{"formula": "CaRuNiGa2", "sg": "I-4m2", "case": "(100) surface, 6.2 Å film", "xc": "HSE06 hybrid DFT", "remark": "doubtful: it includes the strain energy of another functional's geometry", "surface energy [J/m^2]": 1.5}
{"formula": "Pb3SeTe2", "sg": "P-1", "case": "neutral Te interstitial, 24-atom cell", "xc": "DFT (PBEsol)", "largest displacement of a host atom [Å]": 1.427}
{"formula": "BaNiRuGe2", "sg": "I-4m2", "case": "manganese-for-ruthenium substitution, 1/5 substitution", "xc": "r2SCAN meta-GGA", "length of lattice vector a [Å]": 4.067, "lattice parameter c [Å]": 12.49, "mean dopant-site bond length (CN = 4) [Å]": 2.313, "ΔV_atom/V_atom [%]": -0.777}
{"formula": "Pt6CuNi3Al6", "sg": "I4mm", "xc": "r2SCAN meta-GGA", "density of states N(E) averaged over approximately EF ± 0.4 eV [states/eV per atom]": 0.432, "ΔH_mix relative to Pt3Cu2Al3 (P4mm) and Pt3Ni2Al3 (P4mm) [meV/atom]": -17.98}
{"formula": "NaAcPb2S4", "sg": "I4/mmm", "xc": "r2SCAN meta-GGA", "calculated direct band gap [eV]": 1.220}
{"formula": "Ca2MnBr6", "case": "tellurium-for-bromine substitution (next to 2 Ca and 1 Mn) in a sheet, 1/18 substitution", "xc": "HSE06 hybrid DFT", "remark": "doubtful", "electron affinity χ [eV]": 5.5}
{"formula": "Ga3Al3AsSb5", "sg": "P3m1", "case": "neutral gallium-on-antimony antisite defect (site 1 of 5), 36-atom simulation cell, with respect to the elemental phases", "xc": "DFT-LDA", "remark": "doubtful: it includes the strain energy of another functional's geometry", "defect formation enthalpy ΔHf [eV]": 1.4}
{"formula": "NbMoSn2S8", "sg": "Pmm2", "case": "neutral Nb-on-Sn antisite (site 2 of 2), 24-atom cell", "xc": "LAK", "density of states N(E) averaged over approximately EF ± 0.4 eV [states/eV per atom]": 0.354}
{"formula": "ordered PbSe0.4Te0.6 (100) surface", "sg": "I4/mmm", "case": "8.9 Å thick", "xc": "mBEEF", "IP [eV]": 5.0}
{"formula": "Zr2GaN (11-20) surface", "sg": "R3m", "case": "8.1 Å thick", "xc": "HISS", "density of states N(E) averaged over approximately EF ± 0.2 eV [states/eV per atom]": 0.428}
{"formula": "Fe2CoB2 (101) surface", "sg": "P4/mbm", "case": "5.0 Å thick", "xc": "BEEF-vdW", "density of states N(E) averaged over approximately EF ± 0.2 eV [states/eV per atom]": 0.860, "spin polarization ratio near the Fermi energy [%]": -43.38, "maximum local spin moment [μB]": 2.283}
{"formula": "Co3Ni", "sg": "P-6m2", "case": "iron-for-cobalt substitution (next to 9 Co and 3 Ni), 16.7% Fe doping", "xc": "PBEsol+DMFT", "largest screened d-shell local moment in the paramagnetic phase [μB]": 1.502, "largest unscreened (instantaneous) d-shell local moment [μB]": 2.255}